Calculated properties

NH on Al/Cu-terminated η2-CuAl(001) (axis setting b < c < a); r2SCAN+rVV10//rev-vdW-DF2 (remark: the same calculation in rev-vdW-DF2 missed its lab check); energy of formation from NH$_3$(g) and H$_2$(g) -0.17 eV
amorphous In-Ga-Zn-O (In:Ga:Zn = 10:1:1), In atom (bonded to 6 O at 2.07 to 2.48 Å) (the lower in coupling of 2 such), defect-free, quenched sample 6; LAK on r2SCAN geometries (remark: such values missed their lab check, which had only other elements; a learned potential made the glass); C_Q (e²qQ/h) of ¹¹⁵In 163 MHz
hexagonal La$_2$O$_3$ [P-3m1, trigonal], substitutional Ni on the La site (NiLa), charge -2, spin 1/2, about C1 symmetry, nucleus: O with 1 Ni at 1.94 Å and 3 La at 2.37 to 2.43 Å, 1.94 Å from the atom with the most spin, mean of 2 alike; DD-PBE0 on HSE06 geometries; isotropic ¹⁷O HFCC -3.78 MHz; A$_{dip}$(¹⁷O) (A∥ = A$_{iso}$ + 2A_dip) -2.74 MHz; electric quadrupole interaction constant eQV_zz/h of O-17 -2.59 MHz; N↑ − N↓ in the atom's Voronoi cell 0.005 electrons
rutile TiO$_2$ [P4$_2$/mnm, tetragonal], substitutional Ag on the Ti site (AgTi), charge -3; r²SCAN (remark: such values missed their lab check, which had only other elements); mean initial-state Ti 2p binding energy shift of 2 atoms at 2.9 Å from the defect centre, relative to the pristine crystal -0.40 eV; mean initial-state Ti 2p binding energy shift of 4 atoms at 3.5 Å from the defect centre, relative to the pristine crystal -0.38 eV; mean initial-state Ti 2p binding energy shift of 2 atoms at 3.6 Å from the defect centre, relative to the pristine crystal -0.26 eV
bare InP(110), Si atom (bonded to N and 3 C) of intact adsorbed SiMe3(NMe2), coverage 0.68 per nm²; r2SCAN ΔSCF on r2SCAN+rVV10 geometries (remark: not checked against measurements); Si 2p3/2 binding energy minus that of Si coordinated by one N and 3 C in gas-phase N-(trimethylsilyl)dimethylamine 0.22 eV; initial-state Si 2p3/2 binding-energy shift referenced to Si with one N and 3 C neighbors in gas-phase (CH3)3SiN(CH3)2 1.48 eV; final-state (screening) contribution to the Si 2p3/2 binding-energy shift relative to Si bonded to N and 3 C in gaseous SiMe3(NMe2) -1.26 eV
monoclinic HfO$_2$ [P2$_1$/c, monoclinic], H–Ta defect pair (H$_\text{i}$–Ta$_\text{Hf}$), net spin 0 μB at charge +2 and 1 μB at charge +1, in a metastable form at charge +1; HSE (remark: one charge is never the lowest (negative U); the pair isn't bound at some charges; such barriers missed their lab check, and real ones can be far lower); E$_b$ (Marcus), electron capture, q = +2 0.06 eV
a-In-Zn-O (cation ratio In:Zn = 1:2), O atom (bonded to 2 In and 2 Zn at 1.98 to 2.24 Å), defect-free, quenched sample 6; r2SCAN with semicore states (remark: such values missed their lab check; a learned potential made the glass); ¹⁷O C_Q 2.39 MHz
α-Al2O3 [R-3c], Si on Al's site next to interstitial O, charge -3; r²SCAN (remark: such values missed their lab check); initial-state ΔE$_B$(O 1s) w.r.t. perfect crystal (one atom at r = 3.5 Å from defect center, higher-valued of 2 site types at this r) -0.56 eV; initial-state O 1s core-level binding energy shift relative to the pristine crystal for an atom 3.6 Å from the defect center -1.46 eV; initial-state O 1s core-level binding energy shift relative to the pristine crystal for an atom 3.8 Å from the defect center -2.09 eV; initial-state O 1s core-level binding energy shift relative to the pristine crystal for an atom 3.9 Å from the defect center -2.30 eV